At the PBEsol level, a film, in (001) orientation, of NbV₂Ga₂ (~10 Å thick ({110} of the parent tetragonal lattice), outermost V replaced by Ti) shows a theoretical band gap of 0.00 eV. At the r²SCAN+rVV10 level, a BaSrCrO₄(1 1 0) slab (P2₁/m) (film 8.0 angstroms in thickness) shows a theoretical band gap of 1.32 eV. According to HSE06, CoAgCu (C2/m) has a theoretical band gap of 0.00 eV. According to OFR2, a MgNi₂P₂(1 0 0) slab (I4/mmm) (film 7.6 angstroms in thickness) has a theoretical band gap of 0.00 eV. At the vdW-DF level, V₂MoSi₂ (P4/mbm) shows a theoretical band gap of 0.00 eV. At the HSE06 level, a Sr₃Ti₂O₆(1 0 1) slab (I4/mmm) (film 3.8 angstroms in thickness) shows a theoretical band gap of 0.00 eV. At the PBEsol level, a Ni₄GeSi(1 0 0) slab (Pmn2₁) (film 5.6 angstroms in thickness) shows a theoretical band gap of 0.00 eV. At the mBEEF level, Ta₃Pd (Cmmm) shows a theoretical band gap of 0.00 eV. At the PBEsol level, NiAuSnSb (P3m1) shows a theoretical band gap of 0.00 eV. At the HSE06 level, PtI₃ (P321) shows a theoretical band gap of 0.00 eV. At the LDA (VWN) level, a Ta₂Nb(101̄0) slab (P3̄m1) (film 12.0 angstroms in thickness) shows a theoretical band gap of 0.00 eV. According to SG4, CdHgSe₂ (Cm) has a theoretical band gap of 0.00 eV. At the HLE17 level, a film, in (0001) orientation, of Mg₂CuAl (~13 Å thick, indexed on the ordered crystal's axes, outermost Mg replaced by Cd) shows a theoretical band gap of 0.00 eV. According to HSEsol, a CsSnBi(112̄0) slab (P6₃mc) (film 9.2 angstroms in thickness) has a theoretical band gap of 0.77 eV. According to HSE06, a Pd₄Au₅(1 0 0) slab (I4/mmm) (film 8.5 angstroms in thickness) has a theoretical band gap of 0.00 eV. According to optB86b-vdW, Ca3Ni7SiGe (R3m) has a theoretical band gap of 0.00 eV. At the HSE06 level, an Ir₃Rh(1 0 0) slab (I4/mmm) (film 3.8 angstroms in thickness) shows a theoretical band gap of 0.00 eV. According to HSEsol, a BeTl₂GeTe₄(0 0 1) slab (I4̄2m) (film 16.4 angstroms in thickness) has a theoretical band gap of 0.74 eV. According to N12-SX, an Y₂Pd₂Au(1 0 0) slab (P4/mbm) (film 3.7 angstroms in thickness) has a theoretical band gap of 0.00 eV. According to sX-LDA, an atomically thin sheet of In₂Sb₄Te₉ (Cm) (1-layer slab) has a theoretical band gap of 0.75 eV. At the HSE12s level, BeZnCuGaS₄ (I4̄) shows a theoretical band gap of 3.55 eV. According to HSE03, a rutile VO₂(1 0 1) slab (film 9.5 angstroms in thickness) (remark: doubtful) has a theoretical band gap of 0.54 eV. Measurements on bulk VO2 (phase not stated) find a band gap of 0.67 eV (semiconducting state, below transition). At the HSE12s level, InAl4As3Sb2 (Imm2) shows a theoretical band gap of 1.59 eV. According to HSE06, MgZnLa₂Sn₂ (Immm) has a theoretical band gap of 0.00 eV.